tetragonal lanthanum iron germanide LaFeGe3 in I4mm, -0.75% equibiaxial strain in (001)
functional: PBEsol
remark: without LO-TO splitting
top zone-centre optical mode: 316 cm^-1

Mg5Se2Te3 in I-4m2, -0.8% uniaxial strain along [001]
functional: TM
calculated minimum vertical band gap: 2.549 eV

B2NP in P3m1, at 16 GPa
functional: LDA
volume: 8.0 A^3/atom

rhombohedral Ge2InSbSe5 in R3m
functional: r2SCAN+rVV10
Voigt-Reuss-Hill Poisson ratio ν_VRH: 0.297

cubic rubidium lithium yttrium fluoride Rb2LiYF6 in Fm-3m
functional: r2SCAN
volume: 15.5 A^3/atom

rhombohedral Nb2V3Al intermetallic in R-3m, +1.2% equibiaxial strain in (11-20)
functional: LDA
electronic DOS in a window of about ±0.2 eV centered on the Fermi energy: 1.055 states/eV per atom

tetragonal SrZrPd2 intermetallic in P4/mmm, -1.5% equibiaxial strain in (001)
functional: r2SCAN
remark: doubtful: the k-mesh, or the interpolation on it, may be too coarse
volume: 21.7 A^3/atom

tetragonal Ga5AsSb4 in I-4m2
functional: r2SCAN
D_calc: 5.484 g/cm³
mean NN distance: 2.605 Å
cell parameter a: 4.276 Å
lattice constant c: 30.16 Å
average distance from the Ga site to its 4 nearest neighbors: 2.617 Å